First-principles data

| Formula | Case | Theory | Remark | Result |
|---|---|---|---|---|
| surface-hydroxylated m-ZrO2(-111) (4.5 OH_br/nm²) | S atom (in C2H5S; bonded to C, and to 2 Zr of the surface) of the adsorbed product of the step OH* + EtSH → SEt* + H2O, at a coverage of 0.75/nm² | r²SCAN+rVV10 | the product may have lower forms | bond length S-C 1.83 Å; shortest bond length S-Zr (to the surface) 2.67 Å; longest bond length S-Zr (to the surface) 2.81 Å; height above the adsorbate-free surface's top heavy atom 0.6 Å |
| clean C54-TiSi2(001) | S atom (bonded to 2 C, and to Ti of the surface) of intact adsorbed thiophene, at a coverage of 0.64/nm² | r²SCAN+rVV10 | the thin slab distorts; the surface is metastable, as it has a lower form | bond length S-C 1.84 Å; bond length S-Ti (to the surface) 2.65 Å; height above the adsorbate-free surface's top heavy atom 2.4 Å |